Calculated properties

With r2SCAN meta-GGA, we obtain for ZnRhF5 (C2/c) an electron Frohlich coupling of 4.50, an electron polaron binding of 168 meV and a mean longitudinal polar phonon of 34 meV.